Calculated properties

When W2N [I41/amd] is calculated with DFT-PBE, the average volume per atom is 12.1 A^3/atom.

Experiment gives unstrained TlI (Cmcm) a density of 7.09 g/cm³ (288 to 298 K). When TlI [Fm-3m] (+0.5% biaxial strain in the (001) plane) is calculated with DFT-PBE, the mass density is 6.029 g/cm^3, the nearest-neighbor distance averaged over all atoms is 3.558 Å, the shortest Tl–neighbor distance in the first coordination shell is 3.558 Å, the maximum first-shell Tl–neighbour separation r_max is 3.581 Å and the strain perpendicular to the (001) plane is -0.135 %.

We ran GW (G0W0@PBEsol) on orthorhombic GeSnO4 [Cmmm, no. 65] (lattice parameters set to GeTiO4 values) and found that its calculated VBM–CBM gap is 3.61 eV.

We ran DFT (r2SCAN) on monoclinic CoRu3GeSi3 [Pm, no. 6] and found that its DOS within ~0.2 eV of E_F is 0.507 states/eV per atom, its electron spin polarization in an energy window around E_F is -23.09 % and its maximum local spin moment is 0.825 Bohr magnetons.

When monoclinic Cd5PbS6 [Cm, no. 8] is calculated with PET-OMat-S (machine-learned potential), the lowest optical phonon frequency at Γ (imaginary shown as negative) is 36.72 cm⁻¹.

When rhombohedral Cd2Zn3S5 [R3m, no. 160] ((0001)-plane biaxial strain: +3.6%) is calculated with DFT-PBE, the orientationally averaged effective hole mass (harmonic average) is 0.364 mₑ, the energy relative to the unstrained structure is 19.26 meV per atom and the average in-plane stress (tensile positive) is 3.602 GPa.

In experiments on unstrained ZnS (sphalerite, F-43m), the band gap is 3.6 eV (at Γ). When zinc-blende ZnS [F-43m, no. 216] (under biaxial strain of +2% in the (111) plane, other dimensions fixed) is calculated with DFT-PBEsol, the calculated VBM–CBM gap is 1.84 eV.

We ran DFT (r2SCAN) on orthorhombic SrMnPbO4 [P2_12_12_1, no. 19] and found that its maximum local spin moment is 2.720 Bohr magnetons.

When monoclinic BiSbSTe2 [Pm, no. 6] ((001)-plane biaxial strain: +2.25%) is calculated with B3LYP, the calculated smallest direct gap is 1.049 eV.

We ran PET-OMat-S+D3(BJ) (machine-learned potential) on orthorhombic HfPtSi [Pnma, no. 62] ((001)-plane biaxial strain: +1.5%) and found that its energy relative to the unstrained structure is 7.948 meV per atom and its average in-plane stress (tensile positive) is 5.242 GPa.

We ran SCAN on monoclinic TaNb5N6 [Cm, no. 8] ((001)-plane biaxial strain: +3%) and found that its DOS within ~0.4 eV of E_F is 0.188 states/eV per atom.

We ran DFT-PBEsol on TiMoRu2 [P4/mmm] and found that its DOS within ~0.2 eV of E_F is 0.753 states/eV per atom, its mean Fermi velocity ⟨v_F⟩ is 4.357 10⁵ m/s, its Hill shear modulus is 110.8 GPa, its Hill-averaged Young's modulus is 292.1 GPa, its single-crystal elastic constant C11 is 446.5 GPa and its single-crystal elastic constant C12 is 147.7 GPa.